Simulation summary

Q: What does LC-ωPBE-D3(BJ)/SMD//B3LYP-D4 give for the aqueous reaction H15FSi10 (SMILES F[Si]12[SiH2][SiH]3[SiH2][SiH]([SiH2][SiH]([SiH2]3)[SiH2]1)[SiH2]2) + NH2OH → H18FNOSi10 (SMILES NO[Si]1(F)[SiH2][SiH]2[SiH2][SiH]([SiH3])[SiH2][SiH]([SiH2]2)[SiH2]1) (purely implicit solvation in pure water, undissociated molecules at 1 M) (remark: checked against only a few measurements)?
A: The ΔG_rxn at 25 °C is -41.3 kJ mol⁻¹.

Task: estimate the GGA-PBEsol result for a Ce-on-Al substitution in AlN (charge state q = 0, spin S = 1/2) (remark: sensitive to a small gap between the defect's levels).
Answer: Ce–N bond-stretching force constant (3 nearest N neighbours) 10.6 eV/Å² and Ce–N stretching force constant for the 4th nearest N atom 7.8 eV/Å²

Q: What does r2SCAN on r2SCAN+rVV10 geometries give for a C atom (bonded to 3 H and C; one of 3 alike) of intact adsorbed (3-aminopropyl)triethoxysilane on clean Mo(110) (areal coverage of 0.65 per square nanometer) (remark: the hole is probably overscreened in this small cell)?
A: The atoms-in-molecules (AIM) charge on C with the core vacancy present and its charge counted is -1.11 e and the Bader electrons gained by the adsorbate upon core-hole creation (overestimates the charge transfer) is 0.47.

Task: estimate the HSE06 on r2SCAN+rVV10 geometries result for Zn-Zr co-doped wurtzite AlN with 8.33% Zn and 8.33% Zr on the cation sites ((0001) layer under equibiaxial strain of +1%, one Al₄₀Zn₄Zr₄N₄₈ special quasi-random cell, domain-wall-free polarity inversion through the h-BN-like layered structure).
Answer: calculated energy gap (at the transition state) 2.9 eV

Task: estimate the optB88-vdW//rev-vdW-DF2 result for SiH3CH3 adsorbed on Si-terminated NiSi2(111) precovered with 5.2 CH3 per nm² (1.15 nm² cell) (remark: the same calculation in rev-vdW-DF2 missed its lab check on clean surfaces).
Answer: adsorption energy, with more negative values meaning stronger binding -0.37 eV and adsorption energy relative to that on the clean surface (positive = destabilized) -0.03 eV

Task: estimate the r²SCAN result for the Si-terminated fluorite CoSi2(111) / 8.2 Cl atoms per nm² / Si-terminated fluorite CoSi2(111) junction (listed from the bottom up, close-packed rows parallel, the two leads aligned) (remark: this method missed its lab check; an idealized interface; a lead's crystal is distorted beside the interface; a small or negative work is unsure; a lower structure may exist).
Answer: work of separation W_sep at the weakest plane 0.11 J/m²

Q: What does DD-PBE0 on HSE06 geometries give for an As-on-Si substitution paired with a Sn-on-Si substitution in α-quartz SiO₂ (charge 0, spin 1/2, about C1 symmetry, nucleus: Si with 4 O at 1.61 to 1.62 Å, 3.15 Å from the atom with the most spin) (remark: this charge is never the stable one)?
A: The N↑ − N↓ in the atom's Voronoi cell is 0.009 electrons.

Task: estimate the r²SCAN result for the O vacancy paired with a H interstitial defect in cubic Sc₂O₃ (defect charge of +1) (remark: the H fills the vacancy).
Answer: O Bader charge (one atom, 4.0 Å from the defect center) -1.37 e and mean QTAIM charge q(O) of 2 atoms 4.2 Å from the centre of the defect -1.37 e

Q: What does HSE give for Pca21-phase ZrO₂ with magnesium on 3.12% of its cation sites, 1.56% of its O sites vacant to compensate and a further 1.56% vacant without compensation (fully relaxed Zr₃₁MgO₆₂ supercell, one special quasi-random structure) (remark: not checked against measurements)?
A: The ⟨ε^S⟩, static relative permittivity is 25.0, the direction-averaged optical permittivity is 4.77, the static dielectric constant along the long a axis at fixed strain is 20.7, the low-frequency dielectric constant along [010], clamped cell is 26.2 and the low-frequency dielectric constant along [001], the polar axis, at constant strain is 28.1.

Task: estimate the rev-vdW-DF2 result for CH₂ adsorbed on Si-terminated PtSi(011) (axes b < a < c) carrying 15.8 preadsorbed Si per nm² (A = 1.58 nm²) (remark: this method missed its lab check on clean surfaces; an adsorbed state may be short-lived; the search may have missed a lower arrangement of the layer).
Answer: adsorption energy relative to that on the clean surface (positive = destabilized) -0.64 eV

Task: estimate the r²SCAN result for an extra W atom in organosilicate glass (SiCOH) with one methyl group to each Si (charge 0, mean over cells) (remark: not checked against measurements; the glass is a bond-switching model; a saddle is unconfirmed; a lower path may be missing; an electronic state is unsure).
Answer: migration energy barrier to a distance of 10 Å, referenced to the lowest site 4.52 eV

Q: What does r²SCAN give for cleavage along the (111) plane of ZnTe (space group F4̄3m) (fracture surfaces ending in Zn and Te layers respectively, originally 2.65 Å apart) (remark: not checked against measurements)?
A: The critical cleavage stress σc for rigid separation is 10.2 GPa and the opening displacement at peak traction is 0.6 Å.

Task: estimate the ωB97X-D3(BJ) result for the gas-phase protolysis SiH2I2 + PH3 → PH2SiHI2 + H2.
Answer: S(TS) − S(separated reactants) at 298 K and 1 bar on the singlet spin surface -146.6 J/(mol K) and zero-point energy correction to the activation enthalpy from separated reactants (singlet pathway) -2.7 kJ mol⁻¹

Q: What does r2SCAN+rVV10 give for a heterostructure of monolayer HfSe₂ on polar monolayer CuBiP₂Se₆ (√3×√3 on 1×1, 30° twist, polar layer lattice-matched by strain, its polarization P directed toward HfSe₂, contact at its Cu-side surface) (remark: not checked against measurements)?
A: The valence band maximum relative to the vacuum above (at 0.50 of the way from Γ to M in the supercell's folded zone) is -5.724 eV, the projected weight of the highest-energy valence band state on layer 1 from the bottom is 98 %, the projected weight of the highest-energy valence band state on layer 2 from the bottom is 2 %, the conduction band minimum relative to the vacuum above, at M in the supercell's folded zone is -4.979 eV, the contribution of layer 1 from the bottom to the conduction band minimum is 1 % and the contribution of layer 2 from the bottom to the conduction band minimum is 99 %.

Task: estimate the HISS result for a near-interface interstitial H atom in the Al₂SiO₅-on-GaN(0001) stack (a-Al₂SiO₅/GaN(0001̄) (N face) interface 2, 2.8 Å into the a-Al₂SiO₅, 1 O bonded at q = +1, 1 Al bonded at q = -1) (remark: one site in one model; its depth differs with its charge; the same calculation in HSE06 missed its lab check).
Answer: ε(+1/-1) − E_VBM, GaN 3.98 eV

Q: What does HSE06 on r2SCAN geometries give for a Zn atom (bonded to 4 O; 2.80 Å from the defect) at interstitial H (charge -1; as a hydroxyl; nearest metals Zn at 2.6 Å, In at 2.7 Å, Ga at 2.8 Å, Zn at 2.8 Å and In at 2.8 Å) in amorphous In-Ga-Zn oxide (In:Ga:Zn = 5:1:6) (remark: such values missed their lab check; a learned potential made the glass; it may ionize in a larger cell; metals trap two of the electrons, and in HSE06 such forms are almost never as stable as charge +1)?
A: The ⁶⁷Zn NMR quadrupolar coupling parameter C_Q is 45.3 MHz.